Calculations on a Br atom occupying a S lattice site (next to 1 Ta and 2 W) in a sheet of TaWMoS<sub>6</sub> (1/30 substitution) with DFT (PBEsol) yield a density of states within about 0.4 eV of the Fermi level of 0.289 states/eV per atom.
With DFT (r2SCAN), we obtain for a Cd atom occupying a Sn lattice site (site 2 of 2) in Ni<sub>3</sub>Cu<sub>3</sub>Sn<sub>2</sub> (Pm, no. 6) (doped with 12.5% cadmium) a density of states within about 0.4 eV of the Fermi level of 0.503 states/eV per atom.
Calculations on Na (R-3m, no. 166) with WC yield a density of states within about 0.4 eV of the Fermi level of 0.449 states/eV per atom, a Drude plasma energy (mean over directions) of 6.195 eV, a Drude plasma energy (in the basal plane) of 6.195 eV, a Drude plasma energy (along c) of 6.195 eV, a resistivity times mean free path, ρλ (mean over directions) of 13.99 10⁻¹⁶ Ω m² and a resistivity times mean free path, ρλ (in the basal plane) of 13.99 10⁻¹⁶ Ω m². When Na (Im-3m) is measured, the plasma energy is 5.91 eV (from optical plasma edge, core polarisation neglected). When Na (bcc, Im-3m) is measured, the plasma energy is 5.71 eV (optical).
With MS2, we obtain for Pd (Im-3m, no. 229) a density of states within about 0.4 eV of the Fermi level of 1.167 states/eV per atom.
Calculations on 3R-CaSi2 (R-3m) with DFT (PBEsol) (remark: doubtful) yield a density of states within about 0.4 eV of the Fermi level of 0.226 states/eV per atom.
With rev-vdW-DF2, we obtain for C15 YIr2 (Fd-3m) (remark: doubtful: the average over energy may be far from the value at the Fermi level itself, and can even change the other way) a density of states within about 0.4 eV of the Fermi level of 0.756 states/eV per atom.
With rSCAN, we obtain for ScAuGe (P6<sub>3</sub>mc, no. 186) (remark: doubtful: the average over energy may be far from the value at the Fermi level itself, and can even change the other way) a density of states within about 0.4 eV of the Fermi level of 0.385 states/eV per atom.
With DFT (LDA), we obtain for Fe5Co3 (Im-3m) a density of states within about 0.4 eV of the Fermi level of 0.915 states/eV per atom, a spin polarisation near the Fermi level of -44.94 % and a largest spin moment on one atom of 2.536 μB.
With DFT (PBEsol), we obtain for a neutral C vacancy defect (next to 4 Hf and 2 Ta) in HfTaC<sub>2</sub> (P4/mmm, no. 123) (cell size N<sub>atoms</sub> = 32) a density of states within about 0.4 eV of the Fermi level of 0.267 states/eV per atom.
Calculations on Hf3ZrMo2N6 (R3) with DFT (r2SCAN) yield a density of states within about 0.4 eV of the Fermi level of 0.434 states/eV per atom.
With vdW-DF2, we obtain for Hf<sub>6</sub>CN<sub>5</sub> (P2/m, no. 10) a density of states within about 0.4 eV of the Fermi level of 0.275 states/eV per atom.
With DFT (PBEsol), we obtain for a vanadium atom occupying a Ti lattice site in TiTaC<sub>2</sub> (Pmmn, no. 59) (1/8 substitution) a density of states within about 0.4 eV of the Fermi level of 0.310 states/eV per atom.
Calculations on a Pt atom occupying a Rh lattice site in B2 AlRh (doped with 6.25% platinum) with DFT (PBE) (remark: doubtful) yield a density of states within about 0.4 eV of the Fermi level of 0.342 states/eV per atom.
Calculations on a neutral Ir vacancy defect in WRuIr<sub>2</sub>O<sub>8</sub> (Cmmm, no. 65) (cell size N<sub>atoms</sub> = 24) with LAK yield a density of states within about 0.4 eV of the Fermi level of 0.360 states/eV per atom.
With MS2, we obtain for a Sc atom occupying a Ti lattice site in C15 TiCo<sub>2</sub> (doped with 25% scandium) a density of states within about 0.4 eV of the Fermi level of 1.264 states/eV per atom.
Calculations on W<sub>4</sub>Al<sub>4</sub>Bi<sub>3</sub>Sb (Imm2, no. 44) with DFT (PBE) yield a density of states within about 0.4 eV of the Fermi level of 0.310 states/eV per atom and an energy of mixing from WAlBi and WAlSb in the I4mm structure of 7.574 meV/atom.
With DFT (PBEsol), we obtain for a La atom occupying a Ca lattice site in CaIn<sub>2</sub> (P6<sub>3</sub>/mmc, no. 194) (1/12 substitution) a density of states within about 0.4 eV of the Fermi level of 0.249 states/eV per atom.
With DFT (PBEsol), we obtain for N substituting for C in GeSiCSn (R3m) (1 in 7) a density of states within about 0.4 eV of the Fermi level of 0.126 states/eV per atom.
Calculations on AuSb<sub>2</sub>GaTe<sub>5</sub> (P3m1, no. 156) with DFT (PBE) yield a density of states within about 0.4 eV of the Fermi level of 0.407 states/eV per atom.
With PBE+D3(BJ), we obtain for a neutral Pd vacancy (next to 6 Te) in Pd2Te2SeS (P3m1) (36-atom cell) a density of states within about 0.4 eV of the Fermi level of 0.476 states/eV per atom.
With DFT (r2SCAN), we obtain for Hf substituting for Nb in TaNbC2 (P4/mmm) (1 in 8) a density of states within about 0.4 eV of the Fermi level of 0.327 states/eV per atom.
Calculations on a neutral native O interstitial in CsO<sub>2</sub> (I4/mmm, no. 139) (biaxial ε<sub>∥</sub> = -2% on (001), 24 atoms/cell) with DFT (LDA) yield a density of states within about 0.4 eV of the Fermi level of 1.164 states/eV per atom.
Calculations on Zr substituting for Hf (site 1 of 2) in Hf3VN4 (R-3m) (16.7% Zr) with RPBE yield a density of states within about 0.4 eV of the Fermi level of 0.453 states/eV per atom.
With rev-vdW-DF2, we obtain for W substituting for V in CoVTe4 (P-6m2) (1 in 4) a density of states within about 0.4 eV of the Fermi level of 0.685 states/eV per atom, a spin polarisation near the Fermi level of -9.51 %, a net spin moment of the cell of 1.635 μB and a largest spin moment on one atom of 0.541 μB.
Calculations on a neutral O interstitial in CaSb<sub>2</sub> (Cmcm, no. 63) (cell size N<sub>atoms</sub> = 30) with PBE+D3 yield a density of states within about 0.4 eV of the Fermi level of 0.263 states/eV per atom.
With DFT (PBEsol), we obtain for a neutral Ga vacancy defect in Ti<sub>2</sub>GaC MAX phase (P6<sub>3</sub>/mmc, no. 194) (cell size N<sub>atoms</sub> = 32) a density of states within about 0.4 eV of the Fermi level of 0.475 states/eV per atom.
With rVV10, we obtain for a neutral S vacancy defect (site 3 of 4) in 6R-TaS<sub>2</sub> (cell size N<sub>atoms</sub> = 24) a density of states within about 0.4 eV of the Fermi level of 0.561 states/eV per atom.
Calculations on Ti<sub>4</sub>AlC<sub>2</sub>As (P-6m2, no. 187) with DFT (r2SCAN) yield a density of states within about 0.4 eV of the Fermi level of 0.471 states/eV per atom.
Calculations on ordered In<sub>0.5</sub>Ga<sub>0.5</sub>Te (Pm, no. 6) with DFT (r2SCAN) (remark: doubtful) yield a density of states within about 0.4 eV of the Fermi level of 0.414 states/eV per atom.
Calculations on a neutral Cu vacancy defect (12-fold site) in AgCu<sub>4</sub>Al<sub>5</sub> (C2/m, no. 12) (cell size N<sub>atoms</sub> = 30) with DFT (PBEsol) yield a density of states within about 0.4 eV of the Fermi level of 0.221 states/eV per atom.
Calculations on Cu<sub>6</sub>PtGa (P4/mmm, no. 123) with DFT (PBE) yield a density of states within about 0.4 eV of the Fermi level of 0.338 states/eV per atom.
Calculations on an Au atom occupying a Mg lattice site (14-fold site) in ordered LiMg<sub>0.75</sub>Cd<sub>0.25</sub> (R-3m, no. 166) (doped with 8.33% gold) with DFT (PBE) (remark: doubtful: the cell isn't fully relaxed) yield a density of states within about 0.4 eV of the Fermi level of 0.357 states/eV per atom.